{"formula": "Nb2CS MAX phase", "sg": "P63/mmc", "xc": "r²SCAN", "remark": "the crystal is unstable", "energy liberated by reaction with solid Al [eV per Al atom]": 0.88}
{"formula": "CdS (101̄0) [P6₃mc]/Ca₂GeO₄ (101) [Pnma] interface", "xc": "r2SCAN+rVV10", "ideal work of separation [J/m²]": 1.01, "shortest interfacial contact distance [Å]": 2.21, "interface dipole Δ [eV]": 2.73}
{"formula": "RuSb₂ (010) [Pnnm]/CdCl₂ (0001) [R3̄m] interface", "xc": "r2SCAN+rVV10 with HSE06 band edges", "hole barrier from the film into the substrate [eV]": 3.53, "electron barrier from the substrate into the film [eV]": -0.810}
{"formula": "Fm-3m BaF2(111) on P-3m1 CaMg2As2(0001)", "xc": "r2SCAN+rVV10", "ideal work of separation [J/m²]": 1.20, "shortest interfacial contact distance [Å]": 1.98, "interface dipole Δ [eV]": -1.42}
{"formula": "I4/mcm Pt3Ge(112) on Pnma YFeO3(001)", "xc": "r2SCAN+rVV10 with HSE06 band edges", "remark": "this method failed a lab check: a barrier's change between two metals on one substrate", "n-type SBH [eV]": 1.67, "p-type SBH [eV]": 1.96}
{"formula": "AlTaO₄ (010) [Pbcn]/GaN (110) [F4̄3m] interface", "xc": "r2SCAN+rVV10 with HSE06 band edges", "hole barrier from the film into the substrate [eV]": -1.68, "electron barrier from the substrate into the film [eV]": 0.298}
{"formula": "Os (0001) [P6₃/mmc]/ZrO₂ (101) [P4₂/nmc] interface", "xc": "r2SCAN+rVV10", "remark": "this method failed a lab check: work of separation", "ideal work of separation [J/m²]": 1.58}
{"formula": "RhGe/CdSe (0001̄) Schottky contact", "xc": "r2SCAN with HSE06 band edges", "remark": "this method failed a lab check: a barrier's change between two contacts on one III–V crystal; this method failed a lab check: a barrier's change between two nitrides or other such compounds on Si or Ge", "n-type SBH [eV]": 0.347, "p-type SBH [eV]": 1.07}
{"formula": "ZnTe₀.₇₅S₀.₂₅/Hg₀.₁₈₇₅Cd₀.₅Mg₀.₃₁₂₅S₀.₅Se₀.₅ interface on InP(001)", "xc": "HSE06 + spin-orbit coupling", "electron barrier from the first layer into the second layer [eV]": -0.973, "hole barrier from the first layer into the second layer [eV]": 1.01, "calculated bandgap of the first layer [eV]": 1.82, "calculated bandgap of the second layer [eV]": 1.86}
{"formula": "Mg₄Nb₂O₉ (0001) [P3̄c1]/BaAl₂O₄ (0001) [P6₃22] interface", "xc": "r2SCAN+rVV10 with HSE06 band edges", "hole barrier from the film into the substrate [eV]": -0.185, "electron barrier from the substrate into the film [eV]": -0.574}
{"formula": "AuBa on amorphous SiO2", "xc": "r²SCAN", "remark": "a learned potential made the glass", "effective work function [eV]": 2.91, "vacuum work function of the separated metal slab [eV]": 2.31, "work per unit area to separate the interface without relaxation [J/m²]": 1.99}
{"formula": "Fm-3m CaSe(100) on P3121 Se(10-10)", "xc": "r2SCAN+rVV10 with HSE06 band edges", "hole barrier from the film into the substrate [eV]": 0.196, "electron barrier from the substrate into the film [eV]": 1.47}